Calculated properties

According to PBE, Ta3NbP4 [P3m1, trigonal] (remark: doubtful) has an average DOS within approximately ±0.2 eV of the Fermi level of 0.423 states/eV per atom.
At the PBE level, Mn2PCl [P3m1, trigonal] (ISPIN = 1) shows an average DOS within approximately ±0.2 eV of the Fermi level of 0.959 states/eV per atom and a Fermi velocity averaged over the Fermi surface of 1.878 10⁵ m/s.
According to PW91, MnCo2 [P-3m1, trigonal] (external pressure of 2.5 GPa) has an average DOS within approximately ±0.2 eV of the Fermi level of 1.461 states/eV per atom and a Fermi velocity averaged over the Fermi surface of 3.006 10⁵ m/s.
At the revPBE+SOC level, TaMoS4 [P-6m2, hexagonal] (+1% biaxial (0001) strain at constant perpendicular cell length) shows an average DOS within approximately ±0.2 eV of the Fermi level of 0.377 states/eV per atom.
At the PBE level, KSrFe4As4 [C2/m, monoclinic] (uniaxially strained by +0.5% along [001]) shows an average DOS within approximately ±0.2 eV of the Fermi level of 0.878 states/eV per atom.
At the r2SCAN level, SnSi3C2Ge2 [Pm, monoclinic] ((010)-plane biaxial strain: -1.6%) shows an average DOS within approximately ±0.2 eV of the Fermi level of 0.029 states/eV per atom, a strain-induced change in total energy of 7.908 meV per atom and a direction-averaged in-plane stress σip (positive for tension) of -4.788 GPa.
At the RPBE level, CrMoB8 [C2/m, monoclinic] shows an average DOS within approximately ±0.2 eV of the Fermi level of 0.105 states/eV per atom.
At the r2SCAN level, zirconium nitride [P63/mmc, hexagonal] (uniaxially strained by -1% along [0001]) shows an average DOS within approximately ±0.2 eV of the Fermi level of 0.306 states/eV per atom, a Fermi velocity averaged over the Fermi surface of 4.742 10⁵ m/s, a strain-induced change in total energy of 1.938 meV per atom and a tension-positive uniaxial stress of -4.991 GPa.
At the PBEsol level, a two-dimensional (2D) nanosheet of CuNiO4 (+3% in-plane biaxial strain) shows an average DOS within approximately ±0.2 eV of the Fermi level of 0.515 states/eV per atom, a spin polarization ratio near the Fermi energy of 52.06 %, a maximum site-projected spin moment of 0.258 Bohr magnetons, a strain-induced change in total energy of 16.83 meV per atom and an avg. in-plane σ2D (tension > 0) of 3.881 N/m.
According to RPBE, PbAl2SnO6 [R32, rhombohedral] (external pressure of 7.5 GPa) (remark: doubtful) has an average DOS within approximately ±0.2 eV of the Fermi level of 0.107 states/eV per atom.
At the PBE level, Mn6Hg2CN [P4/mmm, tetragonal] shows an average DOS within approximately ±0.2 eV of the Fermi level of 0.658 states/eV per atom, a spin polarization ratio near the Fermi energy of -40.07 % and a maximum site-projected spin moment of 3.201 Bohr magnetons.
According to RPBE, SRO [I4/mcm, tetragonal] ((001)-plane biaxial strain: +2%) has an average DOS within approximately ±0.2 eV of the Fermi level of 0.490 states/eV per atom, a spin polarization ratio near the Fermi energy of -33.85 % and a maximum site-projected spin moment of 1.267 Bohr magnetons. Experiment gives unstrained SrRuO3 (perovskite, Pnma) an ordered moment of 1.4 μB (for Ru, neutron diffraction).
At the PBEsol level, Sn3Bi2 [Pn-3m, cubic] (uniaxially strained by +3% along [111]) (remark: doubtful: the k-mesh, or the interpolation on it, may be too coarse) shows an average DOS within approximately ±0.2 eV of the Fermi level of 0.367 states/eV per atom.
At the PBEsol level, Pt4GeSi3 [Pm, monoclinic] (under uniaxial strain of +2.4% in the [100] direction, other dimensions fixed) shows an average DOS within approximately ±0.2 eV of the Fermi level of 0.249 states/eV per atom, a strain-induced change in total energy of 6.927 meV per atom and a tension-positive uniaxial stress of 5.944 GPa.
According to r2SCAN, Hf3Ge2 [P4/mbm, tetragonal] (uniaxially strained by +2.4% along [110]) has an average DOS within approximately ±0.2 eV of the Fermi level of 0.603 states/eV per atom, a strain-induced change in total energy of 6.480 meV per atom and a tension-positive uniaxial stress of 4.524 GPa.
At the PBE level, Pd5IrGeSi2 [Amm2, orthorhombic] ((010)-plane biaxial strain: +1.5%) shows an average DOS within approximately ±0.2 eV of the Fermi level of 0.379 states/eV per atom, a strain-induced change in total energy of 1.713 meV per atom and a direction-averaged in-plane stress σip (positive for tension) of 1.474 GPa.